Computed values

| compound | space group | functional | result |
|---|---|---|---|
| barium calcium hafnium oxide Ba₄CaHf₃O₁₂ | Im3̄m | DFT-r2SCAN | μ_0M_s 0.077 T; spin polarisation P(EF) -99 % |
| BaMg9Ag2 | I41/amd | DFT-r2SCAN | E_form -0.14 eV atom⁻¹ |
| rubidium lithium scandium bromide RbLiScBr₅ | C2/c | r²SCAN+rVV10 | conduction-band effective mass at 2° from the c axis 1.1 m0; effective mass of conduction electrons along a direction inclined 2° to the reciprocal lattice vector a* 10 m0; me* along b 30 m0 |
| FePd₅Au₆ intermetallic | Immm | DFT-r2SCAN | μ_0M_s 0.25 T; spin polarisation P(EF) -39 % |